Calculated properties

formula	case	functional	remark	C_Q (e²qQ/h) of ¹⁷O [MHz]	EFG asymmetry parameter η
am-InGaZnO4	O atom (bonded to 2 Ga and 2 Zn; 3.48 Å from the defect) at an O vacancy (charge 0; the missing O was bonded to 2 In, 1 Ga and 1 Zn; nearest metals In at 1.9 Å, Zn at 2.0 Å, Ga at 2.0 Å, In at 2.1 Å and Zn at 3.3 Å)	DFT-r2SCAN	such values missed their lab check; a learned potential made the glass; the sign means little, as η is near 1	-3.52	0.97